Simulation summary

With r2SCAN meta-GGA, we obtain for trigonal Li<sub>2</sub>Cu<sub>2</sub>Co<sub>5</sub>O<sub>10</sub> (space group P-3m1, no. 164) an average AM spin splitting of 0.000 eV, a maximum altermagnetic spin splitting of 0.00 eV and a transport spin polarization for the optimal current direction of 0.0 %.

With r2SCAN meta-GGA, we obtain for monoclinic NaCoFeO<sub>3</sub> (space group Cc, no. 9) an average AM spin splitting of 0.039 eV and a maximum altermagnetic spin splitting of 0.22 eV.